Calculated properties

crystal & space group & system & method & result \\
\hline
Ge3SSeTe4 & P3m1 & on the lattice of Hf3SSeTe4 & rVV10 & density of states within about 0.2 eV of the Fermi level 0.757 states/eV per atom \\
Ca4Pd4ZnCd & C2/m & - & r2SCAN+SOC & density of states within about 0.2 eV of the Fermi level 0.402 states/eV per atom \\
MoP & P-6m2 & +3% biaxial strain in the (11-20) plane, other dimensions held & HSE06 hybrid DFT & density of states within about 0.2 eV of the Fermi level 0.308 states/eV per atom; mean Fermi velocity 7.493 10⁵ m/s; energy relative to the unstrained cell 47.62 meV/atom; mean in-plane stress, positive in tension 16.84 GPa \\
TiNbGe & Pmmn & on the lattice of TiMoGe & BEEF-vdW & density of states within about 0.2 eV of the Fermi level 0.740 states/eV per atom \\
ZrTa2Nb3 & P4/mmm & - & HSE03 & density of states within about 0.2 eV of the Fermi level 1.316 states/eV per atom \\
V5Mo & P-3m1 & +1.2% biaxial strain in the (0001) plane & r2SCAN meta-GGA & density of states within about 0.2 eV of the Fermi level 1.355 states/eV per atom; mean in-plane stress, positive in tension 1.139 GPa \\
TaAl & Cmcm & - & WC & density of states within about 0.2 eV of the Fermi level 0.475 states/eV per atom \\
L12 HfPt3 & Pm-3m & - & HSE06 hybrid DFT & density of states within about 0.2 eV of the Fermi level 0.052 states/eV per atom \\
RhCd & P2_13 & on the lattice of RhSn & HSE06 hybrid DFT & density of states within about 0.2 eV of the Fermi level 0.652 states/eV per atom \\
AlB2 & P6/mmm & - & DFT-LDA & density of states within about 0.2 eV of the Fermi level 0.124 states/eV per atom \\
Ge4C & R3m & +3% biaxial strain in the (0001) plane, other dimensions held & r2SCAN meta-GGA & density of states within about 0.2 eV of the Fermi level 0.095 states/eV per atom; energy relative to the unstrained cell 20.59 meV/atom; mean in-plane stress, positive in tension 5.579 GPa \\
CaLaZnIn & F-43m & - & r2SCAN+SOC & density of states within about 0.2 eV of the Fermi level 0.441 states/eV per atom; mean Fermi velocity 4.730 10⁵ m/s \\
WV2S6 & R-3 & - & rVV10 & density of states within about 0.2 eV of the Fermi level 0.666 states/eV per atom; shear modulus (Hill average) 31.15 GPa; Young's modulus (Hill average) 77.39 GPa; elastic constant C11 161.2 GPa; elastic constant C12 26.42 GPa; elastic constant C13 22.11 GPa \\
Sn2SiGe3 & P3m1 & - & optPBE-vdW & density of states within about 0.2 eV of the Fermi level 0.071 states/eV per atom \\
ReNi8 & I4/mmm & - & r2SCAN+rVV10 & density of states within about 0.2 eV of the Fermi level 1.182 states/eV per atom \\
NiCoO2 & R-3m & on the lattice of PtCoO2 & PBEsol+SOC & density of states within about 0.2 eV of the Fermi level 0.980 states/eV per atom; largest spin moment on one atom 0.660 μB; largest orbital moment on one atom, in size 0.080 μB \\